DFT results

HfTc4Ga (space group Cmmm) by DFT-LDA -> 1/α at 30.4 nm (TDDFT) 9.4 nm, 1/α at 58.4 nm (TDDFT) 7.0 nm, 30.4 nm reflectivity calculated with time-dependent DFT 1.62 %, 58.4 nm reflectivity calculated with time-dependent DFT 24.8 %
Ba3Ti2GeO9 (space group Cm) by DD-RSH-CAM with spin-orbit coupling -> calculated band-gap energy 4.8 eV
LaN2PaSe (space group Amm2), temperature: 300 by r2SCAN+rVV10 -> highest principal lattice thermal conductivity (LTC) at 300 K from an r2SCAN phonon BTE calculation 16.06 W/(m·K), lattice thermal conductivity along the least conductive direction at 300 K (dispersion-corrected r2SCAN) 4.39 W/(m·K), lattice thermal conductivity anisotropy κ_max/κ_min at 300 K (dispersion-corrected r2SCAN) 3.7, direction-averaged phonon thermal conductivity of the isotopically pure crystal at 300 K from the Boltzmann transport equation with r2SCAN 11.61 W/(m·K), average frequency-normalised phonon broadening at 300 K from r2SCAN including dispersion interactions 1.0 %, fractional contribution of intermode tunnelling to κ_ph at T = 300 K from the phonon Boltzmann equation in r2SCAN 1 %
CdMg2Zn3 (space group R-3m) by r²SCAN -> V/N 18 A^3/atom
HgI4Na2 (space group P-4m2) by HSE -> V/N 45 A^3/atom
SrNi2Ge (space group P63/mmc) by r2SCAN, from the optical spectrum -> free-carrier plasma energy 5.34 eV
Ba3OSi (space group R-3) by HSE -> crystal density 4.48 g/cm³, energy relative to competing phases 236 meV/atom
BiCd2O6V (space group Cmc21), window: 700 1400 by r²SCAN (remark: with a line 91% as strong at 812 cm⁻¹) -> position of the strongest Raman peak between 700 and 1400 cm⁻¹ 867 cm⁻¹
BaTh(BO3)2 (space group R-3) by DD-r2SCANH with spin-orbit coupling -> smallest vertical gap relative to the band gap E_g, both from DD-r2SCANH 0.00 eV
LuAu3 (space group Pmmn) by r2SCAN+rVV10 -> crystal density 17.01 g/cm³, energy relative to competing phases -7 meV/atom, atomisation energy per atom 4.75 eV atom⁻¹, DOS at the Fermi level 0.32 per eV per atom
KP2SbSe6 (space group P21) by r2SCAN+rVV10 -> k²_max (thickness-shear mode) 3.4 %, largest transverse piezoelectric stress coefficient e31,f of a film clamped in plane 0.22 C m⁻², maximum energy harvesting figure of merit e31,f²/ε 0.4 GPa
LaHoZn2 (space group Fm-3m) by PBEsol, quasi-harmonic to first order -> mean linear thermal expansivity at 300 K calculated with the PBEsol functional 12.3 10⁻⁶/K, average linear thermal expansion coefficient from 300 to 1000 K calculated with PBEsol 12.8 10⁻⁶/K, PBEsol Grüneisen parameter γ at 300 K 1.20